BLYP predicts that wurtzite aluminium phosphide(10-10) surface in P6<sub>3</sub>mc, No. 186 (16.7 Å thick layer) (remark: doubtful: it includes the strain energy of another functional's geometry) has a surface energy of 0.69 J/m2.
DFT-PBE gives ScAg<sub>2</sub>(001) surface in I4/mmm, No. 139 (17.9 Å thick layer) a surface energy of 1.27 J/m2.
PBEsol+D3(BJ) predicts that MgCd<sub>3</sub>ZnTe<sub>5</sub>(11-20) surface in R3m, No. 160 (9.0 Å thick layer) (remark: doubtful: it includes the strain energy of another functional's geometry) has a surface energy of 0.53 J/m2.
DFT-PBEsol predicts that L21 LaCu<sub>2</sub>In(110) surface (7.2 Å thick layer) has a surface energy of 1.09 J/m2.